First-principles data

Within HSE, the GaRhCaSr (11-20) surface in R3m (8.5 Å thick film) (remark: doubtful: it includes the strain energy of another functional's geometry) is found to have a specific surface energy of 0.7 J/m². D022 Ni3Mo was studied in MACE-MPA-0 (machine-learned potential) (remark: without LO-TO splitting), where its highest Γ-point phonon frequency equals 237 cm⁻¹. Within rev-vdW-DF2, the neutral selenium vacancy (site 1 of 3) in ordered PtS0.5Se0.75Te0.75 in Pm (24 atoms per supercell, pure elements as reference) (remark: doubtful: it includes the strain energy of another functional's geometry) is found to have an E_f of 1.7 eV. Within r²SCAN, bismuth replacing tellurium in Cs2TeI4 in I4/mmm (on 1 of 4 sublattice sites) is found to have a ΔE_sub of -0.5 eV. Within HISS, the (100) surface of ZnP2 in Pna21 (18.4 Å film) is found to have an ionization potential of 5.6 eV. Within r²SCAN-L, BaFe2Se4 in I4/m (remark: not the ground state; doubtful) is found to have a density of states N(E) averaged over approximately EF ± 0.4 eV of 0.880 states/eV per atom. Within vdW-DF2, the (10-10) surface of TaIrRh in P63/mmc (15.2 Å film) (remark: doubtful: it includes the strain energy of another functional's geometry) is found to have a specific surface energy of 1.9 J/m². Indium replacing silicon (next to 1 Mo, 5 Pt and 2 Si) in Pt2MoSi3 in Pmc21 (on 1 of 12 sublattice sites) was studied in r²SCAN, where its density of states N(E) averaged over approximately EF ± 0.4 eV equals 0.200 states/eV per atom. Within LAK, a neutral Ti vacancy in Ti2TaGe2 in P4/mbm (30-atom cell, from the pure elements) (remark: doubtful: it includes the strain energy of another functional's geometry) is found to have an E_f of 3.0 eV. Bromine replacing tellurium (site 1 of 2) in Y8SbTe4Se3 in R-3m (on 1 of 8 sublattice sites) was studied in mBEEF, where its density of states N(E) averaged over approximately EF ± 0.4 eV equals 0.452 states/eV per atom. Niobium replacing tungsten (site 2 of 2) in Rh2IrW in Amm2 (on 1 of 8 sublattice sites) was studied in SCAN+rVV10, where its density of states N(E) averaged over approximately EF ± 0.4 eV equals 0.596 states/eV per atom. Within r²SCAN50, the neutral silicon vacancy in clinohedrite (CaH2ZnSiO5) (40 atoms per supercell) is found to have a calculated max. energy gap near EF of 5.505 eV, a calculated gap between the highest occupied and lowest unoccupied levels of 5.505 eV, a net spin magnetisation per cell of 2 μB and a largest local spin magnetic moment μ_spin of 0.843 μB.